Simulation summary

Compound; Space group; Case; Theory; Remark; Result
gas-phase dissociative electron attachment e⁻ + SiMe2(vinyl) → SiMe(vinyl)⁻ + CH3; -; -; PBE0-D3(BJ)//ωB97X-D3(BJ); not checked against measurements; thermochemical threshold energy at 0 K 1.92 eV
bare amorphous HfO2 surface; -; HfCl4 adsorbed, 1.19 nm² cell; optB88-vdW//r2SCAN+rVV10; "not checked against measurements; one patch of a glass that a learned potential made; the adsorbed molecule has a nearly broken bond"; molecular adsorption energy (negative if bound) -3.41 eV
amorphous mixed oxide of indium, gallium and zinc in the atomic proportions 1:4:1; -; "O atom (bonded to 1 In, 1 Ga and 1 Zn; 2.74 Å from the defect) at an O vacancy (charge +2; the missing O was bonded to 1 In and 2 Ga; nearest metals Ga at 2.6 Å, In at 2.7 Å, Ga at 3.1 Å, Ga at 3.3 Å and Zn at 3.4 Å)"; HSE06 on r2SCAN geometries; "such values missed their lab check; a learned potential made the glass; includes a lasting rearrangement of the glass; the sign means little, as η is near 1"; quadrupole coupling C_Q of ¹⁷O -4.60 MHz
gas-phase reaction HfCl4 + SiH3OH → Hf(OSiH3)Cl3 + HCl; -; "second reactant: a molecular model of a lone silanol, in its smallest model; surface modeled: silica"; transition-state theory with Eckart tunneling on PBE0-D3(BJ)//ωB97X-D3(BJ); not checked against measurements; "log10 of the rate constant in cm³ molecule⁻¹ s⁻¹ (100 °C, high-pressure limit) -13.4; log10 of the rate constant in cm³ molecule⁻¹ s⁻¹ (200 °C, high-pressure limit) -13.5; log10 of the rate constant in cm³ molecule⁻¹ s⁻¹ (300 °C, high-pressure limit) -13.6; log10 of the rate constant in cm³ molecule⁻¹ s⁻¹ (400 °C, high-pressure limit) -13.7"
Σ17 (410)[001] symmetric tilt grain boundary in diamond-structure silicon; -; -; DFT-PBEsol; not checked against measurements; work of separation 2.29 J/m²
CH3C(CH)OH(a) → CH3C(C)OH(a) + H(a) on the Rh(211) facet; -; -; harmonic transition-state theory on optB88-vdW//rev-vdW-DF2; the same calculation in rev-vdW-DF2 missed its lab check on barriers; "log10 of the forward rate constant in s⁻¹ (200 °C) 7.9; log10 of the forward rate constant in s⁻¹ (300 °C) 8.8; log10 of the forward rate constant in s⁻¹ (400 °C) 9.5; log10 of the backward rate constant in s⁻¹ (300 °C, per site at unit coverages) 6.3"
amorphous In-Ga-Zn oxide (In:Ga:Zn = 1:1:2); -; "In atom (neighbours O at 2.08, 2.10, 2.12 and 2.12 Å; H at 1.82 Å; nearest metal In at 3.08 Å; 1.82 Å from the defect) at interstitial H (charge -1; as H on metal; nearest metals In at 1.8 Å, In at 1.9 Å, Zn at 2.2 Å, Zn at 2.9 Å and Zn at 3.2 Å)"; DFT (r2SCAN); "not checked against measurements; a learned potential made the glass; usually not the lowest form at this charge; includes a lasting rearrangement of the glass; without the cell's charged background, about 0.2 eV higher per unit of positive charge; with the core hole its sign may differ"; "initial-state In 1s binding-energy shift (relative to its element's mean in the defect-free film) -0.30 eV; initial-state In 1s binding-energy shift (relative to the same atom without the defect) -0.18 eV"
a (111) superlattice of perovskite SrTiO3 and LaScO3; -; 2 and 2 cation planes in turn, stress-free, space group P1, pseudocubic axes a ≤ b ≤ c, single domain at 0 K and fixed strain; DFT-PBEsol; "the same calculation in r2SCAN+rVV10 missed its lab check; the cell is polar, so this may be a frozen ferroelectric's response; omits the quantum motion that keeps real SrTiO3 non-polar"; "permittivity between fields of ±1 MV/cm (normal to the layers) 52.7; polarization induced by 1 MV/cm (normal to the layers, in the stiffer sense) 4.45 μC/cm²; energy density stored at 1 MV/cm (normal to the layers, in the stiffer sense) 2.19 J/cm³; polarization induced by 1 MV/cm (normal to the layers, in the softer sense) 4.69 μC/cm²; energy density stored at 1 MV/cm (normal to the layers, in the softer sense) 2.35 J/cm³"
reaction Ni(CH2CHCH2)(Cp)* → Ni(CH2CHCH2)* + (Cp)* on Ni/Si-terminated NiSi(111) precovered with 2.6 Si per nm²; -; 1.16 nm² cell; rev-vdW-DF2; DFT didn't follow the whole path; "Ni-C distance in the transition state (breaking bond) 3.28 Å; magnitude of the transition state's imaginary frequency (rigid slab) 54 cm-1; net Bader charge on the adsorbate in the transition state -1.31 e; zero-point correction to the forward barrier -0.07 eV"
InGaZnO4 (indium gallium zinc oxide); P2/m, monoclinic; vacancy on the zinc sublattice (V_Zn), Ga and Zn ordered in rows, charge -1, spin 1/2, about Cs symmetry, nucleus: Zn with 4 O at 1.96 to 2.02 Å, 4.39 Å from the atom with the most spin; r2SCAN on HSE06 geometries; this charge is never the stable one; "quadrupole coupling eQVzz/h of ⁶⁷Zn 6.25 MHz; net spin on the atom (in its Voronoi cell) 0.005 electrons"
Ga2O3 in the amorphous state; -; "Ga atom (with a share of the trapped electrons; neighbours O at 1.88, 1.96 and 1.99 Å; nearest metal Ga at 2.41 Å; 1.9 Å from the defect) at an O vacancy holding one H (charge -1; as H on metal; the missing O was bonded to 3 Ga; nearest metals Ga at 1.7 Å, Ga at 1.9 Å, Ga at 2.3 Å, Ga at 3.4 Å and Ga at 3.6 Å)"; HSE06 on r2SCAN geometries; "such values missed their lab check; a learned potential made the glass; metals trap two of the electrons, and in HSE06 such forms are almost never as stable as charge +1; the sign means little, as η is near 1"; "quadrupole coupling C_Q of ⁷¹Ga -31.1 MHz; field-gradient asymmetry η 0.91"
TiCl4 on GaN(10-10) with full OH coverage of the top Ga atoms and full H coverage of the top N atoms (one per atom); -; coverage 1.01 per nm², intact; r2SCAN+rVV10; -; "deformation energy of the surface 0.70 eV; deformation energy of the adsorbate 1.53 eV; interaction energy of the deformed adsorbate and surface -4.03 eV; nonlocal dispersion term of the adsorption energy -0.50 eV; zero-point energy change on adsorption 0.02 eV; highest harmonic wavenumber of the adsorbate 422 cm-1"
the reaction Mo(PhEt)* + O* → Mo* + cyclo[C(CH2CH3)CHCH(O)CHCHCH]* on Mo(111); -; PhEt: ethylbenzene; r2SCAN+rVV10//rev-vdW-DF2; "the same calculation in rev-vdW-DF2 missed its lab check; the saddle is only one stage's, and another may be higher; DFT didn't follow the whole path; an earlier saddle may be higher"; activation barrier from the separately adsorbed reactants 2.58 eV
amorphous mixed oxide of indium, gallium and zinc in the atomic proportions 1:3:2; -; "O atom (bonded to 1 Ga and 2 Zn; 3.28 Å from the defect) at an O vacancy holding one H (charge +1; as H on metal; the missing O was bonded to 1 In, 1 Ga and 1 Zn; nearest metals Zn at 1.7 Å, Ga at 2.0 Å, In at 2.6 Å, Ga at 3.1 Å and Ga at 3.2 Å)"; LAK on r2SCAN geometries; "such values missed their lab check; a learned potential made the glass"; quadrupole coupling C_Q of ¹⁷O -3.27 MHz
bare ruthenium(0001); -; "tricarbonyl(trimethylenemethane)ruthenium adsorbed on a full inhibitor layer of CF3COOH (bound by CF3COOH → C2O2F3* + ½ H2; 6.3 per nm²), 1.57 nm² cell, gas at 10 Pa"; transition-state theory on rev-vdW-DF2//r2SCAN+rVV10; "not checked against measurements; with estimated vibrations"; log10 of the equilibrium fractional coverage by the intact molecule, ignoring reactions (250 °C) -11.9
gaseous OH; -; name: hydroxyl radical; r2SCAN-D4//ωB97X-D3(BJ); not checked against measurements; "vertical ionization energy 13.11 eV; adiabatic ionization energy 12.99 eV; vertical electron affinity 1.61 eV; anion vertical detachment energy 1.62 eV"